Calculated properties

Compound	System	Functional	Remark	QCC C_Q for Zn-67 [MHz]
glassy InGaZnO4	Zn atom (bonded to 4 O; 2.53 Å from the defect) at interstitial H (charge +1; as a hydroxyl; nearest metals Zn at 2.5 Å, In at 2.6 Å, Ga at 3.0 Å, In at 3.0 Å and In at 3.2 Å)	HSE06 on r2SCAN geometries	such values missed their lab check; a learned potential made the glass; includes a lasting rearrangement of the glass	27.0